{"compound": "LuAlCO", "space_group": "P6₃mc, #186", "method": "DFT (PBEsol)", "softest optical mode frequency at q = 0 (negative if unstable) [cm-1]": 72.86, "mean electronic dielectric constant ε_∞": 7.494, "isotropic average of the lattice thermal conductivity tensor at 300 K [W/m·K]": 20.92, "in-plane (⊥ c) lattice thermal conductivity at 300 K [W/m·K]": 22.86, "mean κ_lat of the monoisotopic crystal at T = 300 K [W/m·K]": 20.94, "direction-averaged n(0)": 2.737}
{"compound": "Au₂N₂C₂SO", "space_group": "Pm, #6", "system": "+3% biaxial strain in the (001) plane", "method": "r2SCAN+D3(BJ)", "softest optical mode frequency at q = 0 (negative if unstable) [cm-1]": 44.21}
{"compound": "MoSiGe", "space_group": "P3212", "system": "at 3 GPa", "method": "PET-OMat-S+D3(BJ) (machine-learned potential)", "softest optical mode frequency at q = 0 (negative if unstable) [cm-1]": 149.4}
{"compound": "ZrMoSe₄", "space_group": "Pmmn, #59", "method": "rVV10", "softest optical mode frequency at q = 0 (negative if unstable) [cm-1]": 16.06}
{"compound": "dehydroxylated pyrophyllite (Al₂Si₄O₁₁)", "system": "+1.5% uniaxial strain along [010]", "method": "rVV10", "softest optical mode frequency at q = 0 (negative if unstable) [cm-1]": 86.42}
{"compound": "RbK2NaBr4", "space_group": "P2/m", "method": "PET-MAD-S 1.6 (machine-learned potential)", "softest optical mode frequency at q = 0 (negative if unstable) [cm-1]": 39.90}
{"compound": "SrNiMnZn", "space_group": "R3m, #160", "method": "MACE-MPA-0 (machine-learned potential)", "softest optical mode frequency at q = 0 (negative if unstable) [cm-1]": 62.06}
{"compound": "GaBNAs", "space_group": "P6̄m2, #187", "system": "-2% biaxial strain in the (0001) plane", "method": "rev-vdW-DF2", "softest optical mode frequency at q = 0 (negative if unstable) [cm-1]": -88.87}